Compound; Symmetry; Functional; Result
rhombohedral Ca3SbP; R3c, rhombohedral; r²SCAN; formation energy -1.26 eV/atom
orthorhombic WNbAlMgN4; Pmma, orthorhombic; AFQMC on the volume (with the RPA's size correction); "volume by AFQMC 9.53 Å³ per atom; correction by AFQMC to the volume -0.2 %; bulk modulus by AFQMC 295 GPa"